Computed values

crystal  space group  system  method  remark  result
Cd2MnSbO6  C2/m, No. 12  copper-on-cadmium substitution, 1 in 8  r²SCAN  not the ground state; doubtful  a-axis lattice constant 9.524 Å; unit-cell parameter b 5.418 Å; lattice parameter c 5.279 Å; ⟨d_NN⟩ (dopant site, 5-fold coordination) 2.106 Å; relative change in mean atomic volume -0.852 %
Sr10Si10O  C2/m, No. 12  neutral silicon vacancy defect (6-fold site), 42-atom cell, from the pure elements  r2SCAN+D4+SOC  doubtful: it includes the strain energy of another functional's geometry  defect formation enthalpy ΔH_f 1.70 eV
cesium borohydride(001) surface  F-43m, No. 216  14.4 Å film  rev-vdW-DF2  -  IP 6.52 eV
Zr4Ir4Si3Ge  Pm, No. 6  -  GGA-PBEsol  -  incompressibility 214 GPa
skippenite (Bi2Se2Te)  R-3m, No. 166  zinc-on-bismuth substitution, 1 in 14  PET-OMat-S+D3(BJ) (machine-learned potential)  -  energy of substitution 0.30 eV
NaScP2S6  Fdd2, No. 43  magnesium-on-scandium substitution, 1 in 4  HSE  doubtful: it includes the strain energy of another functional's geometry  energy of substitution 3.83 eV
Ag2Cu4Al  R3m  -  LDA  -  density of states N(E) averaged over approximately E_F ± 0.4 eV 0.297 states/eV per atom
MnFeCoPd  P4mm  (110) surface, 7.7 Å film  GGA-PBEsol  -  total magnetic moment per atom 2.03 μ_B/atom
A15 V3Pt  -  copper-on-platinum substitution, 1 in 8  r2SCAN-L  -  density of states N(E) averaged over approximately E_F ± 0.4 eV 1.222 states/eV per atom
Al2B6N5P3  P3m1  Se substituting for P (site 1 of 3), 16.7% Se  r²SCAN  -  calculated E_gap (HOMO-LUMO) 0.000 eV
Ta4AuSiC2  P-6m2  (11-20) surface, 7.9 Å film  HSE  -  work function φ 4.14 eV
Ga6PAs5(100) surface  C2, No. 5  6.0 Å film  PBEsol+D3(BJ)  -  electron affinity 4.85 eV